tetragonal La2Co3Si3 (P4/nmm, No. 129); r²SCAN; largest local moment: 0.65 Bohr magnetons; μ_0M: 0.14 T; abs(P(E_F)): 17 %; energy gain of the FM state over the most stable alternative spin configuration: 0.0 meV per magnetic atom
monoclinic NaCaVF5 (Cc, No. 9); r2SCAN+U; magnetic moment: 0.0 μB per atom
YbPt (Pm-3m); GGA-PBE; enthalpy of formation: -1.0 eV atom⁻¹
orthorhombic K3Au5Tl (Imma, No. 74); r²SCAN; magnetic moment: 0.0 μB per atom
rhombohedral Be11CAs6 (R3, No. 146); diffusion Monte Carlo on cohesion (with LDA's fixed nodes, against r2SCAN+rVV10); DMC correction to E_coh: -0.40 eV atom⁻¹
tetragonal Cu3ICl2 (I-4m2, No. 119); r2SCAN+rVV10; magnetic moment: 0.0 μB per atom
CoFeF6 (P21/c), double counting: following, kelvin: 600; PBEsol+DMFT at 600 K; share of the density of states projected onto magnetic ions at the poorer gap edge in dynamical mean-field theory (0 if there is no gap or a wide band sets it): 64 %
monoclinic CsNO2 (Cm, No. 8); r2SCAN+rVV10; magnetic moment: 0.0 μB per atom